Cu2 Se3 Ti1 in C2/m, No. 12, Al incorporated on the Ti sublattice (AlTi) / r2SCAN with HSE06 band edges / number of unpaired electrons (q = 0) 1 / number of unpaired electrons (q = -1) 0.00
manganese phosphorus triselenide in R-3, No. 148, (01-12) face, top layer half a layer of Se, then Mn, 2 Se and P, from the bulk band edges / r2SCAN+rVV10 / electron affinity (EA) 3.78 eV
C3 Ta2 Zr1 in Immm, No. 71 / r2SCAN / E_form -0.82 eV atom⁻¹
WSe2 in P63/mmc, Fe migration by the interstitial mechanism, bulk 2H, charge 0, unpaired electrons: 2 / r2SCAN / ΔE_m for migration in the (0 0 1) plane 0.70 eV / migration barrier ΔE_m in all three dimensions (upper limit) 1.38 eV
Ag4 Rb2 S3 in C2/m, No. 12, Ag vacancy (VAg), atomic position 4i: 0.49, 0, 0.63 / r2SCAN with HSE06 band edges / trap level E_t − E_v (0/-1) 0.03 eV / trap depth E_c − E_t (0/-1) 0.91 eV
Be2 N2 Sr1 in I4/mcm, No. 140, Li incorporated on the Sr sublattice (LiSr) / r2SCAN with HSE06 band edges (remark: further charges may be stable) / number of unpaired electrons (q = 0) 1 / number of unpaired electrons (q = -1) 0.00
β-lithium phosphate, S incorporated on the O sublattice (SO), at (0.21, 0.69, 0.4) on the 4b Wyckoff position / r2SCAN with HSE06 band edges / 300 K emission peak width (FWHM) for capture of a CBM electron by the +1 charge state 0.76 eV
Zn4InGaO7 in P63/mmc, (10-10) surface, ending in Zn2GaO4 over Zn4In2O6, from the bulk band edges / HSE06 / electron affinity (EA) 4.13 eV